Task: estimate the LDA (VWN) result for AgMgZr$_4$ [P4/mmm].
Answer: electronic density of states near the Fermi level (within about 0.2 eV) 0.978 states/eV per atom

Q: What does r2SCAN give for ordered Y$_2$In$_{1.5}$Ga$_{0.5}$Se [Pm] (+0.8% [010] uniaxial strain)?
A: The electronic density of states near the Fermi level (within about 0.2 eV) is 0.214 states/eV per atom, the E$_{strained}$ − E$_{unstrained}$ is 0.506 meV per atom and the tension-positive uniaxial stress is 0.806 GPa.

Q: What does SOGGA11 give for Au$_2$CdSr [R$\bar{3}$m] (fixed SrAu$_2$In cell)?
A: The electronic density of states near the Fermi level (within about 0.2 eV) is 0.430 states/eV per atom and the average Fermi velocity is 8.195 10⁵ m/s.

Task: estimate the r2SCAN+rVV10 result for Sn2TaS3Te3 [P3m1].
Answer: electronic density of states near the Fermi level (within about 0.2 eV) 0.537 states/eV per atom

Task: estimate the PBEsol result for V4GeSn3 [Amm2].
Answer: electronic density of states near the Fermi level (within about 0.2 eV) 1.050 states/eV per atom

Task: estimate the HSE06 result for Hf2TiCN2 [I4/mmm].
Answer: electronic density of states near the Fermi level (within about 0.2 eV) 0.222 states/eV per atom

Q: What does LDA give for Al$_3$CuTi$_2$W$_2$ [P4mm]?
A: The electronic density of states near the Fermi level (within about 0.2 eV) is 0.875 states/eV per atom.

Q: What does PBEsol give for CuLa$_2$Pt [Amm2]?
A: The electronic density of states near the Fermi level (within about 0.2 eV) is 0.965 states/eV per atom, the average Fermi velocity is 3.606 10⁵ m/s, the Voigt–Reuss–Hill shear modulus is 16.17 GPa, the Young's modulus E in the Hill approximation is 45.12 GPa, the ν$_H$ is 0.396 and the isotropic aggregate V$_P$ is 3.191 km/s.

Task: estimate the r2SCAN+SOC result for LaRu2Si2N [I4/mmm] (+3% uniaxial strain along [110]).
Answer: electronic density of states near the Fermi level (within about 0.2 eV) 0.204 states/eV per atom, E$_{strained}$ − E$_{unstrained}$ 8.137 meV per atom and tension-positive uniaxial stress 5.491 GPa

Task: estimate the PBEsol result for Al$_2$LaPt$_3$ [P6/mmm] (sheared by +2.25% between the [0001] and [11$\bar{2}$0] axes).
Answer: electronic density of states near the Fermi level (within about 0.2 eV) 0.325 states/eV per atom, E$_{strained}$ − E$_{unstrained}$ 1.978 meV per atom and stress in shear 1.583 GPa

Q: What does WC give for CdOSZn [P4/nmm]?
A: The electronic density of states near the Fermi level (within about 0.2 eV) is 0.219 states/eV per atom.

Task: estimate the PBEsol+SOC result for CFe$_2$ [I4/mcm].
Answer: electronic density of states near the Fermi level (within about 0.2 eV) 0.858 states/eV per atom, largest on-site spin moment 1.830 μ_B and largest single-atom μ$_{orb}$ (magnitude) 0.033 μ_B

Q: What does PBEsol give for hexagonal B$_2$Ti (-1.5% [11$\bar{2}$0] uniaxial strain)?
A: The electronic density of states near the Fermi level (within about 0.2 eV) is 0.130 states/eV per atom, the E$_{strained}$ − E$_{unstrained}$ is 3.929 meV per atom and the tension-positive uniaxial stress is -10.10 GPa.

Task: estimate the r2SCAN result for NbMn4In [F-43m].
Answer: electronic density of states near the Fermi level (within about 0.2 eV) 0.636 states/eV per atom, spin polarisation near the Fermi level 1.17 % and largest on-site spin moment 3.853 μ_B

Q: What does PBEsol give for Ge3C [R-3m] (on the lattice of Si3C)?
A: The electronic density of states near the Fermi level (within about 0.2 eV) is 0.210 states/eV per atom.

Q: What does HSE06 give for GdTaSbO [P4/nmm]?
A: The electronic density of states near the Fermi level (within about 0.2 eV) is 0.360 states/eV per atom, the spin polarisation near the Fermi level is 63.56 % and the largest on-site spin moment is 6.876 μ_B.

Task: estimate the LDA result for Ir$_3$Pt [P4/mmm].
Answer: electronic density of states near the Fermi level (within about 0.2 eV) 0.990 states/eV per atom and average Fermi velocity 5.185 10⁵ m/s

Task: estimate the BEEF-vdW result for AuIr$_2$Sc$_4$ [R$\bar{3}$m].
Answer: electronic density of states near the Fermi level (within about 0.2 eV) 0.552 states/eV per atom

Task: estimate the LDA result for CoScZnZr [P4mm].
Answer: electronic density of states near the Fermi level (within about 0.2 eV) 0.987 states/eV per atom, average Fermi velocity 2.560 10⁵ m/s and largest on-site spin moment 0.000 μ_B

Q: What does r2SCAN-L give for ordered Ba$_{1.5}$Sr$_{0.5}$N$_2$Br [P1]?
A: The electronic density of states near the Fermi level (within about 0.2 eV) is 0.487 states/eV per atom.

Task: estimate the HSE06 result for Al$_2$CuLi$_4$Zn [Cmmm].
Answer: electronic density of states near the Fermi level (within about 0.2 eV) 0.257 states/eV per atom

Q: What does PBEsol give for VNbMo6 [P4/mmm]?
A: The electronic density of states near the Fermi level (within about 0.2 eV) is 0.500 states/eV per atom.

Q: What does LDA give for InPt2Te3 [P-3m1]?
A: The electronic density of states near the Fermi level (within about 0.2 eV) is 0.419 states/eV per atom.

Q: What does HSEsol give for COTi$_4$ [P2/m]?
A: The electronic density of states near the Fermi level (within about 0.2 eV) is 0.507 states/eV per atom.

Q: What does WC give for AuCaLaPd [Amm2] (fixed CaLaPdCu cell)?
A: The electronic density of states near the Fermi level (within about 0.2 eV) is 0.639 states/eV per atom and the average Fermi velocity is 4.377 10⁵ m/s.

Task: estimate the WC result for PSc$_4$Se$_3$ [Pm$\bar{3}$m] (under biaxial strain of +1% in the (111) plane) (remark: doubtful).
Answer: electronic density of states near the Fermi level (within about 0.2 eV) 0.478 states/eV per atom

Task: estimate the r2SCAN result for RuCuAl2 [Cmmm].
Answer: electronic density of states near the Fermi level (within about 0.2 eV) 0.355 states/eV per atom

Q: What does r2SCAN give for GaHfMgRh [F$\bar{4}$3m]?
A: The electronic density of states near the Fermi level (within about 0.2 eV) is 0.473 states/eV per atom and the average Fermi velocity is 4.944 10⁵ m/s.

Q: What does r2SCAN-L give for CaSi$_2$Zn [R$\bar{3}$m] (fixed CaZnGa$_2$ cell)?
A: The electronic density of states near the Fermi level (within about 0.2 eV) is 0.422 states/eV per atom and the average Fermi velocity is 6.243 10⁵ m/s.

Task: estimate the r2SCAN+rVV10 result for HfInScZn [P4mm].
Answer: electronic density of states near the Fermi level (within about 0.2 eV) 0.645 states/eV per atom and average Fermi velocity 2.621 10⁵ m/s

Q: What does PBEsol give for CoMoN$_2$ [P6$_3$mc]?
A: The electronic density of states near the Fermi level (within about 0.2 eV) is 0.623 states/eV per atom, the spin polarisation near the Fermi level is -40.48 % and the largest on-site spin moment is 0.727 μ_B.

Task: estimate the HSEsol result for Li3Pb [Fm-3m] (at 3 GPa).
Answer: electronic density of states near the Fermi level (within about 0.2 eV) 0.256 states/eV per atom and average Fermi velocity 10.19 10⁵ m/s